DFT results

BaMg2Sb2O8 (R-3) by r2SCAN+D3(BJ)-ATM → calculated energy band gap 2.8 eV
monoclinic Al4N3P (No. 8) by HSE06 → calculated energy band gap 1.2 eV
cubic Cu4TiMg (No. 216) by r²SCAN → electron-phonon resistivity at 300 K 32 uOhm cm
In2Al5Sb4As3 (R3m), at 2 GPa by GW (G0W0 from PBEsol) → calculated energy band gap 1.2 eV
Re2CoSn3 (Cmmm) by HSE06 → atomic volume 19 Å3/atom
rhombohedral AlScN2 (No. 160) by r²SCAN → lattice parameter a 3.259 angstrom, c lattice constant 16.25 angstrom, calculated density 3.331 g/cc, average nearest-neighbor distance 1.948 angstrom, minimum first-shell coordination distance d_min of Sc 2.043 angstrom, longest Sc bond length in the first coordination shell 2.143 angstrom
cubic MoKCs2Br6 (No. 225) by MACE-MPA-0 (machine-learned potential) → atomic volume 39 Å3/atom
trigonal In3AuCo (No. 156), at 3 GPa by HSE06 → calculated energy band gap 0.0 eV